Simulation summary

formula, symmetry, theory, result
Mn5 Ru3, Pmmm, r2SCAN, g(EF) 0.61 per eV per atom
Ag5 Al3, P1, r2SCAN, ⟨V_Bader⟩(Ag) 19.0 Å^3; ⟨V_Bader⟩(Al) 12.2 Å^3